HSE06@PBE predicts that a 2D sheet of lead(II) oxide (biaxial in-plane strain ε = +1.5%) has an E_vac − E_CBM of 1.88 eV. DFT (PBE) predicts that a sheet of GeBi2SeTe3 (remark: doubtful) has an E_vac − E_CBM of 5.08 eV. RPBE gives a 2D sheet of Zn2In2O5 (same cell size and shape as Cd2In2O5) an E_vac − E_CBM of 6.04 eV. DFT-LDA predicts that a 2D sheet of Bi3SbSe6 has an E_vac − E_CBM of 5.33 eV. SCAN gives a sheet of Mn2AsPS6 (+3% biaxial strain in its plane) (remark: doubtful) an E_vac − E_CBM of 5.74 eV. HSE06@PBE gives a 2D sheet of SnBi2Te4 (same cell size and shape as GeBi2Te4) an E_vac − E_CBM of 3.80 eV. PBE+D2 predicts that a 2D sheet of TiCrCl6 has an E_vac − E_CBM of 5.02 eV. HSE06@PBE gives a sheet of GeSb2Se2Te2 (+1.2% biaxial strain in its plane) (remark: doubtful) an E_vac − E_CBM of 5.30 eV.